| compound | method | remark | enthalpy change from the isolated reactants to the transition state of step 1 of 2 on the S = 1 surface at 298 K [kJ/mol] |
|---|---|---|---|
| gas-phase oxygen atom transfer reaction CuCl + N₂O → CuOCl + N₂ | PW6B95-D3(BJ)//ωB97X-D3(BJ) | the same calculation in ωB97M-V missed its lab check on activation energies | 164.5 |